tetragonal URhSn5 (P4/mmm) by r2SCAN → volume per atom 23.7 Å³/atom
cubic Cu3Li (Pm-3m) by HSE06 → DOS within ~0.2 eV of EF 0.285 states/eV per atom
trigonal PbZnS2 (P3m1) by PET-MAD-S 1.6 (machine-learned potential) → lowest zone-center optical phonon frequency (negative if imaginary) 29.64 cm^-1
tetragonal FePd6Ir (P4/mmm) by OFR2 → DOS within ~0.2 eV of EF 1.229 states/eV per atom, spin polarisation of the electronic states near the Fermi level -5.39 %, highest spin magnetic moment among all atomic sites 3.292 μB